BaCaMgBr6 (P-31c) / r²SCAN+rVV10 / n-type DOS effective mass: 0.40 m_e / effective density of states at the conduction band edge at 300 K: 6.5e+18 per cm³ / energy separation to the next conduction band: 0.48 eV / effective hole mass: 3.7 m_e / DOS effective mass m*_DOS (holes): 9.7 m_e / effective valence band density of states (300 K): 7.6e+20 per cm³
C8H4F3N (P21/c) / r²SCAN+rVV10 / n-type DOS effective mass: 13 m_e / effective density of states at the conduction band edge at 300 K: 1.2e+21 per cm³ / energy separation to the next conduction band: 0.00 eV / effective hole mass: 3.5 m_e / DOS effective mass m*_DOS (holes): 7.8 m_e / effective valence band density of states (300 K): 5.4e+20 per cm³
Cl6Cs2IrTl (Fm-3m, cubic) / r²SCAN+rVV10 / n-type DOS effective mass: 4.9 m_e / effective density of states at the conduction band edge at 300 K: 2.7e+20 per cm³ / energy separation to the next conduction band: 0.00 eV / effective hole mass: 4.5 m_e / DOS effective mass m*_DOS (holes): 15 m_e / effective valence band density of states (300 K): 1.4e+21 per cm³
C20H13Cl2N3 (P-1) / r²SCAN+rVV10 / n-type DOS effective mass: 6.3 m_e / effective density of states at the conduction band edge at 300 K: 4e+20 per cm³ / energy separation to the next conduction band: 0.01 eV / effective hole mass: 3.1 m_e / DOS effective mass m*_DOS (holes): 4.3 m_e / effective valence band density of states (300 K): 2.2e+20 per cm³
RbTlH2Cl4 (I422) / r²SCAN+rVV10 / n-type DOS effective mass: 1.1 m_e / effective density of states at the conduction band edge at 300 K: 2.8e+19 per cm³ / energy separation to the next conduction band: 0.81 eV / effective hole mass: 0.82 m_e / DOS effective mass m*_DOS (holes): 0.81 m_e / effective valence band density of states (300 K): 1.8e+19 per cm³
AcO2PPu (Cmcm, orthorhombic) / r2SCAN / n-type DOS effective mass: 1.8 m_e / effective density of states at the conduction band edge at 300 K: 5.9e+19 per cm³ / separation between the lowest conduction band and the next one of the same spin: 0.12 eV / effective hole mass: 0.37 m_e / DOS effective mass m*_DOS (holes): 0.77 m_e / effective valence band density of states (300 K): 1.7e+19 per cm³
GdK3O6Sb2 (P-3m1, trigonal) / r2SCAN / n-type DOS effective mass: 0.93 m_e / effective density of states at the conduction band edge at 300 K: 2.2e+19 per cm³ / separation between the lowest conduction band and the next one of the same spin: 1.04 eV / energy distance to the bottom of the conduction band of opposite spin: 0.03 eV / effective hole mass: 1.2 m_e / DOS effective mass m*_DOS (holes): 0.74 m_e
GaInSe4Zn (I-4, tetragonal) / r²SCAN+rVV10 / n-type DOS effective mass: 0.15 m_e / effective density of states at the conduction band edge at 300 K: 1.5e+18 per cm³ / energy separation to the next conduction band: 1.16 eV / effective hole mass: 0.67 m_e / DOS effective mass m*_DOS (holes): 1.8 m_e / effective valence band density of states (300 K): 6.2e+19 per cm³
CuO20Ru4Sr10 (I4/m, tetragonal) / r2SCAN / n-type DOS effective mass: 5.3 m_e / effective density of states at the conduction band edge at 300 K: 3e+20 per cm³ / separation between the lowest conduction band and the next one of the same spin: 0.09 eV / energy distance to the bottom of the conduction band of opposite spin: 0.03 eV / effective hole mass: 8.3 m_e / DOS effective mass m*_DOS (holes): 9.5 m_e
IrK2O7Sm2 (R-3c, rhombohedral) / r2SCAN / n-type DOS effective mass: 5.5 m_e / effective density of states at the conduction band edge at 300 K: 3.2e+20 per cm³ / separation between the lowest conduction band and the next one of the same spin: 0.00 eV / effective hole mass: 11 m_e / DOS effective mass m*_DOS (holes): 13 m_e / effective valence band density of states (300 K): 1.2e+21 per cm³
tin diselenide (Ibam, orthorhombic) / r²SCAN+rVV10 / n-type DOS effective mass: 0.52 m_e / effective density of states at the conduction band edge at 300 K: 9.3e+18 per cm³ / energy separation to the next conduction band: 1.44 eV / effective hole mass: 1.1 m_e / DOS effective mass m*_DOS (holes): 1.5 m_e / effective valence band density of states (300 K): 4.8e+19 per cm³
C26H28O2S4 (P-1) / r²SCAN+rVV10 / n-type DOS effective mass: 2.2 m_e / effective density of states at the conduction band edge at 300 K: 8.1e+19 per cm³ / energy separation to the next conduction band: 1.77 eV / effective hole mass: 1.5 m_e / DOS effective mass m*_DOS (holes): 3.1 m_e / effective valence band density of states (300 K): 1.4e+20 per cm³
CdH4KRb (Cmcm, orthorhombic) / r2SCAN / n-type DOS effective mass: 0.60 m_e / effective density of states at the conduction band edge at 300 K: 1.2e+19 per cm³ / energy separation to the next conduction band: 0.58 eV / effective hole mass: 1.0 m_e / DOS effective mass m*_DOS (holes): 1.2 m_e / effective valence band density of states (300 K): 3.4e+19 per cm³
I3K3O2Rb4 (Immm, orthorhombic) / r²SCAN+rVV10 / n-type DOS effective mass: 0.35 m_e / effective density of states at the conduction band edge at 300 K: 5.3e+18 per cm³ / energy separation to the next conduction band: 0.64 eV / effective hole mass: 1.5 m_e / DOS effective mass m*_DOS (holes): 3.4 m_e / effective valence band density of states (300 K): 1.5e+20 per cm³
ordered Rb0.5Na1.5AuSb (Pm, monoclinic) / r²SCAN+rVV10 / n-type DOS effective mass: 0.30 m_e / effective density of states at the conduction band edge at 300 K: 4.1e+18 per cm³ / energy separation to the next conduction band: 0.93 eV / effective hole mass: 1.1 m_e / DOS effective mass m*_DOS (holes): 2.1 m_e / effective valence band density of states (300 K): 7.8e+19 per cm³
As2CeCs2O6 (C2/m, monoclinic) / r²SCAN+rVV10 / n-type DOS effective mass: 47 m_e / effective density of states at the conduction band edge at 300 K: 8e+21 per cm³ / energy separation to the next conduction band: 0.16 eV / effective hole mass: 2.0 m_e / hole eff. mass (in-plane): 2.3 m_e / DOS effective mass m*_DOS (holes): 3.3 m_e
HfKNaS3 (C2/m, monoclinic) / r2SCAN / n-type DOS effective mass: 1.8 m_e / effective density of states at the conduction band edge at 300 K: 6.1e+19 per cm³ / energy separation to the next conduction band: 0.18 eV / effective hole mass: 1.1 m_e / DOS effective mass m*_DOS (holes): 2.1 m_e / effective valence band density of states (300 K): 7.9e+19 per cm³
C15H13F (Cc, monoclinic) / r²SCAN+rVV10 / n-type DOS effective mass: 2.7 m_e / effective density of states at the conduction band edge at 300 K: 1.1e+20 per cm³ / energy separation to the next conduction band: 0.02 eV / effective hole mass: 18 m_e / DOS effective mass m*_DOS (holes): 15 m_e / effective valence band density of states (300 K): 1.5e+21 per cm³
C10H18BrNO4S (P2_1, monoclinic) / r²SCAN+rVV10 / n-type DOS effective mass: 7.5 m_e / effective density of states at the conduction band edge at 300 K: 5.2e+20 per cm³ / energy separation to the next conduction band: 0.00 eV / effective hole mass: 7.8 m_e / DOS effective mass m*_DOS (holes): 11 m_e / effective valence band density of states (300 K): 8.8e+20 per cm³
Br2F6K3Os (C2/m, monoclinic) / r2SCAN / n-type DOS effective mass: 29 m_e / effective density of states at the conduction band edge at 300 K: 3.9e+21 per cm³ / separation between the lowest conduction band and the next one of the same spin: 0.03 eV / effective hole mass: 4.6 m_e / DOS effective mass m*_DOS (holes): 5.6 m_e / effective valence band density of states (300 K): 3.4e+20 per cm³
BaCsF6Hg (Imma, orthorhombic) / r2SCAN / n-type DOS effective mass: 14 m_e / effective density of states at the conduction band edge at 300 K: 1.4e+21 per cm³ / separation between the lowest conduction band and the next one of the same spin: 3.58 eV / effective hole mass: 16 m_e / DOS effective mass m*_DOS (holes): 16 m_e / effective valence band density of states (300 K): 1.6e+21 per cm³
BaSr2Cr2O8 (C2) / r²SCAN+U / n-type DOS effective mass: 10 m_e / effective density of states at the conduction band edge at 300 K: 8.1e+20 per cm³ / separation between the lowest conduction band and the next one of the same spin: 0.00 eV / energy distance to the bottom of the conduction band of opposite spin: 0.87 eV / effective hole mass: 6.2 m_e / DOS effective mass m*_DOS (holes): 5.4 m_e
BiNaO6Si2 (C2/c, monoclinic) / r2SCAN / n-type DOS effective mass: 1.1 m_e / effective density of states at the conduction band edge at 300 K: 2.8e+19 per cm³ / energy separation to the next conduction band: 0.55 eV / effective hole mass: 4.5 m_e / DOS effective mass m*_DOS (holes): 4.3 m_e / effective valence band density of states (300 K): 2.2e+20 per cm³
CrO12SbSe4 (P2_1/c, monoclinic) / r²SCAN+U / n-type DOS effective mass: 1.2 m_e / effective density of states at the conduction band edge at 300 K: 3.3e+19 per cm³ / separation between the lowest conduction band and the next one of the same spin: 0.44 eV / DOS effective mass m*_DOS (holes): 18 m_e / effective valence band density of states (300 K): 1.8e+21 per cm³ / energy separation to the next valence band of the same spin: 0.15 eV